Calculations on an O atom (bonded to 3 In; 1.78 Å from the defect) at interstitial H (charge +1; as a hydroxyl; nearest metals Zn at 2.3 Å, Zn at 2.4 Å, Zn at 2.8 Å, In at 2.9 Å and Zn at 2.9 Å) in amorphous indium gallium zinc oxide with an atomic ratio of In:Ga:Zn = 4:2:3 with HSE06 on r2SCAN geometries (remark: such values missed their lab check; a learned potential made the glass) yield a quadrupole coupling C_Q of ¹⁷O of 3.20 MHz. Calculations on an O atom (bonded to 2 In and 1 Zn; 3.18 Å from the defect) at an O vacancy (charge 0; the missing O was bonded to 1 In and 2 Zn; nearest metals Zn at 1.4 Å, In at 1.7 Å, Zn at 1.8 Å, In at 3.2 Å and Zn at 3.5 Å) in a-InGaZnO4 (cooling rate 270 K/ps) with HSE06 on r2SCAN geometries (remark: such values missed their lab check; a learned potential made the glass; the structure isn't a minimum in HSE06) yield a quadrupole coupling C_Q of ¹⁷O of 5.26 MHz. Calculations on an O atom (bonded to 1 In, 1 Ga and 2 Zn; to 1 In, 1 Ga and 1 Zn without the defect; 3.67 Å from the defect) at an O vacancy holding two H (charge 0; as two H on metals; the missing O was bonded to 2 In, 1 Ga and 1 Zn; nearest metals In at 1.8 Å, Ga at 2.1 Å, Zn at 2.4 Å, In at 2.4 Å and In at 3.4 Å) in amorphous In-Ga-Zn oxide (In:Ga:Zn = 2:3:1) with DFT (r2SCAN) (remark: such values missed their lab check; a learned potential made the glass) yield a quadrupole coupling C_Q of ¹⁷O of -4.45 MHz and a field-gradient asymmetry η of 0.69. With DFT (r2SCAN), we obtain for an O atom (bonded to 3 In and 1 Ga; 3.98 Å from the defect) at interstitial H (charge -1; as H on metal; nearest metals In at 1.8 Å, In at 1.9 Å, Ga at 3.1 Å, In at 3.2 Å and In at 3.4 Å) in non-crystalline In-Ga oxide of metal composition In:Ga = 3:1 (remark: such values missed their lab check; a learned potential made the glass; usually not the lowest form at this charge; includes a lasting rearrangement of the glass) a quadrupole coupling C_Q of ¹⁷O of -2.53 MHz and a field-gradient asymmetry η of 0.74. Calculations on an O atom (bonded to 3 In and 1 Ga; to 2 In and 1 Zn without the defect; 3.95 Å from the defect) at interstitial H (charge -1; as a hydroxyl; nearest metals In at 2.6 Å, In at 2.7 Å, In at 3.0 Å, In at 3.0 Å and In at 3.1 Å) in amorphous indium gallium zinc oxide with an atomic ratio of In:Ga:Zn = 3:1:2 with HSE06 on r2SCAN geometries (remark: such values missed their lab check; a learned potential made the glass; the structure isn't a minimum in HSE06; it may ionize in a larger cell; metals trap two of the electrons, and in HSE06 such forms are almost never as stable as charge +1; includes a lasting rearrangement of the glass) yield a quadrupole coupling C_Q of ¹⁷O of -3.07 MHz. With HSE06 on r2SCAN geometries, we obtain for an O atom (bonded to 3 In and 1 Ga; 3.67 Å from the defect) at interstitial H (charge -1; as a hydroxyl; nearest metals Zn at 2.4 Å, Zn at 2.5 Å, In at 2.8 Å, In at 2.9 Å and In at 2.9 Å) in amorphous indium gallium zinc oxide with an atomic ratio of In:Ga:Zn = 2:2:1 (remark: such values missed their lab check; a learned potential made the glass; metals trap two of the electrons, and in HSE06 such forms are almost never as stable as charge +1; includes a lasting rearrangement of the glass) a quadrupole coupling C_Q of ¹⁷O of -2.03 MHz. Calculations on an O atom (bonded to 2 In and 1 Ga; 3.46 Å from the defect) at an O vacancy (charge 0; the missing O was bonded to 2 In and 1 Ga; nearest metals Ga at 1.6 Å, In at 1.7 Å, In at 2.2 Å, Zn at 3.8 Å and In at 3.9 Å) in amorphous indium gallium zinc oxide with an atomic ratio of In:Ga:Zn = 2:1:1 with LAK on r2SCAN geometries (remark: such values missed their lab check; a learned potential made the glass) yield a quadrupole coupling C_Q of ¹⁷O of 4.36 MHz. Calculations on an O atom (bonded to 2 Ga and 1 Zn; 2.87 Å from the defect) at an O vacancy holding one H (charge +1; as H on metal; the missing O was bonded to 1 In, 2 Ga and 1 Zn; nearest metals Ga at 1.8 Å, Zn at 1.9 Å, In at 2.6 Å, Ga at 2.9 Å and Ga at 3.3 Å) in amorphous In-Ga-Zn oxide (In:Ga:Zn = 1:3:6) with LAK on r2SCAN geometries (remark: such values missed their lab check; a learned potential made the glass; includes a lasting rearrangement of the glass) yield a quadrupole coupling C_Q of ¹⁷O of 4.80 MHz. With r2SCAN with semicore states, we obtain for an O atom (bonded to 3 In at 2.04 to 2.10 Å) in non-crystalline In-Ga oxide of metal composition In:Ga = 1:1 (defect-free, quenched sample 1) (remark: such values missed their lab check; a learned potential made the glass) a quadrupole coupling C_Q of ¹⁷O of 5.16 MHz. With LAK on r2SCAN geometries, we obtain for an O atom (bonded to 2 In and 1 Ga; 2.96 Å from the defect) at an O vacancy (charge 0; the missing O was bonded to 3 In and 1 Ga; nearest metals Ga at 1.4 Å, In at 1.8 Å, In at 2.3 Å, In at 2.9 Å and Ga at 3.7 Å) in amorphous indium gallium zinc oxide with an atomic ratio of In:Ga:Zn = 3:2:1 (remark: such values missed their lab check; a learned potential made the glass; the structure isn't a minimum in HSE06) a quadrupole coupling C_Q of ¹⁷O of 5.20 MHz. With DFT (r2SCAN), we obtain for an O atom (bonded to 2 In and 1 Zn; 2.59 Å from the defect) at interstitial H (charge -1; as H on metal; nearest metals Zn at 1.7 Å, In at 2.0 Å, In at 2.6 Å, Zn at 3.0 Å and Ga at 3.1 Å) in amorphous indium gallium zinc oxide with an atomic ratio of In:Ga:Zn = 5:1:6 (remark: such values missed their lab check; a learned potential made the glass; usually not the lowest form at this charge; the sign means little, as η is near 1) a quadrupole coupling C_Q of ¹⁷O of 3.04 MHz and a field-gradient asymmetry η of 0.94. With LAK on r2SCAN geometries, we obtain for an O atom (bonded to 3 In; 3.18 Å from the defect) at an O vacancy (charge 0; the missing O was bonded to 4 In; nearest metals In at 1.6 Å, In at 1.8 Å, In at 2.4 Å, In at 2.5 Å and In at 3.7 Å) in amorphous In2O3 (remark: such values missed their lab check; a learned potential made the glass) a quadrupole coupling C_Q of ¹⁷O of 3.10 MHz. With DFT (r2SCAN), we obtain for an O atom (bonded to 2 In, 1 Ga and 1 Zn; 3.37 Å from the defect) at interstitial H (charge -1; as a hydroxyl; nearest metals Zn at 2.3 Å, Zn at 2.3 Å, Ga at 2.5 Å, Ga at 2.8 Å and In at 3.0 Å) in amorphous In-Ga-Zn oxide (In:Ga:Zn = 1:1:2) (remark: such values missed their lab check; a learned potential made the glass; metals trap two of the electrons, and in HSE06 such forms are almost never as stable as charge +1) a quadrupole coupling C_Q of ¹⁷O of 2.33 MHz and a field-gradient asymmetry η of 0.46. With DFT (r2SCAN), we obtain for an O atom (bonded to 2 In and 1 Ga; 3.03 Å from the defect) at interstitial H (charge -1; as a hydroxyl; nearest metals In at 2.6 Å, In at 2.6 Å, In at 3.2 Å, Ga at 3.3 Å and Zn at 3.7 Å) in amorphous indium gallium zinc oxide with an atomic ratio of In:Ga:Zn = 3:1:1 (remark: such values missed their lab check; a learned potential made the glass; metals trap two of the electrons, and in HSE06 such forms are almost never as stable as charge +1) a quadrupole coupling C_Q of ¹⁷O of 5.39 MHz and a field-gradient asymmetry η of 0.10. Calculations on an O atom (bonded to 4 In; 2.68 Å from the defect) at an O vacancy holding two H (charge +2; as one H on metal and a hydroxyl; the missing O was bonded to 4 In; nearest metals In at 2.1 Å, In at 2.2 Å, In at 2.7 Å, In at 3.1 Å and In at 3.5 Å) in non-crystalline In-Zn oxide of metal composition In:Zn = 2:1 with LAK on r2SCAN geometries (remark: such values missed their lab check; a learned potential made the glass) yield a quadrupole coupling C_Q of ¹⁷O of -2.93 MHz. With DFT (r2SCAN), we obtain for an O atom (bonded to 2 In and 1 Ga; 2.44 Å from the defect) at an O vacancy holding two H (charge 0; as two H on metals; the missing O was bonded to 2 Ga and 1 Zn; nearest metals Ga at 1.7 Å, Zn at 2.0 Å, Ga at 2.0 Å, Ga at 3.1 Å and In at 3.4 Å) in amorphous indium gallium zinc oxide with an atomic ratio of In:Ga:Zn = 1:3:2 (remark: such values missed their lab check; a learned potential made the glass) a quadrupole coupling C_Q of ¹⁷O of 4.59 MHz and a field-gradient asymmetry η of 0.67. With DFT (r2SCAN), we obtain for an O atom (bonded to 2 Ga and 2 Zn; to 1 Ga and 2 Zn without the defect; 2.40 Å from the defect) at an O vacancy (charge 0; the missing O was bonded to 3 Ga; nearest metals Ga at 1.4 Å, Ga at 1.5 Å, Ga at 2.1 Å, Ga at 3.2 Å and Ga at 3.3 Å) in non-crystalline Ga-Zn oxide of metal composition Ga:Zn = 5:1 (remark: such values missed their lab check; a learned potential made the glass; the sign means little, as η is near 1) a quadrupole coupling C_Q of ¹⁷O of -2.41 MHz and a field-gradient asymmetry η of 0.90. Calculations on an O atom (bonded to 4 In; 3.86 Å from the defect) at an O vacancy holding one H (charge +1; as H on metal; the missing O was bonded to 3 In and 1 Zn; nearest metals In at 2.1 Å, In at 2.2 Å, Zn at 2.4 Å, In at 2.8 Å and In at 3.4 Å) in amorphous indium gallium zinc oxide with an atomic ratio of In:Ga:Zn = 10:1:1 with LAK on r2SCAN geometries (remark: such values missed their lab check; a learned potential made the glass) yield a quadrupole coupling C_Q of ¹⁷O of 1.61 MHz. Calculations on an O atom (bonded to 1 In and 3 Zn at 1.96 to 2.18 Å) in non-crystalline In-Zn oxide of metal composition In:Zn = 1:2 (defect-free, quenched sample 1) with LAK on r2SCAN geometries (remark: such values missed their lab check; a learned potential made the glass) yield a quadrupole coupling C_Q of ¹⁷O of 1.63 MHz. Calculations on an O atom (bonded to 2 In and 2 Zn at 2.08 to 2.12 Å) in non-crystalline In-Zn oxide of metal composition In:Zn = 1:3 (defect-free, quenched sample 2) with r2SCAN with semicore states (remark: such values missed their lab check; a learned potential made the glass) yield a quadrupole coupling C_Q of ¹⁷O of 3.42 MHz. Calculations on an O atom (bonded to 3 Zn; 3.94 Å from the defect) at interstitial H (charge +1; as a hydroxyl; nearest metals In at 2.5 Å, Ga at 2.7 Å, In at 2.7 Å, In at 2.9 Å and Ga at 2.9 Å) in amorphous indium gallium zinc oxide with an atomic ratio of In:Ga:Zn = 2:1:2 with LAK on r2SCAN geometries (remark: such values missed their lab check; a learned potential made the glass) yield a quadrupole coupling C_Q of ¹⁷O of 3.46 MHz. With LAK on r2SCAN geometries, we obtain for an O atom (bonded to 1 In and 2 Ga; to 1 In and 3 Ga without the defect; 3.58 Å from the defect) at interstitial H (charge -1; as a hydroxyl; nearest metals In at 2.6 Å, Ga at 2.6 Å, In at 2.6 Å, Ga at 2.9 Å and Ga at 3.3 Å) in amorphous indium gallium zinc oxide with an atomic ratio of In:Ga:Zn = 1:2:1 (remark: such values missed their lab check; a learned potential made the glass; metals trap two of the electrons, and in HSE06 such forms are almost never as stable as charge +1; includes a lasting rearrangement of the glass; the sign means little, as η is near 1) a quadrupole coupling C_Q of ¹⁷O of -4.72 MHz. Calculations on an O atom (bonded to 2 In and 2 Zn at 1.87 to 2.49 Å) in amorphous In-Ga-Zn oxide (In:Ga:Zn = 5:1:3) (defect-free, quenched sample 2) with HSE06 on r2SCAN geometries (remark: such values missed their lab check; a learned potential made the glass) yield a quadrupole coupling C_Q of ¹⁷O of -2.32 MHz. With LAK on r2SCAN geometries, we obtain for an O atom (bonded to 3 In and 1 Zn; 2.60 Å from the defect) at an O vacancy holding two H (charge +2; as one H on metal and a hydroxyl; the missing O was bonded to 3 In and 1 Zn; nearest metals Zn at 1.9 Å, In at 2.1 Å, In at 2.2 Å, In at 2.4 Å and In at 3.6 Å) in amorphous indium gallium zinc oxide with an atomic ratio of In:Ga:Zn = 4:1:1 (remark: such values missed their lab check; a learned potential made the glass) a quadrupole coupling C_Q of ¹⁷O of 4.15 MHz.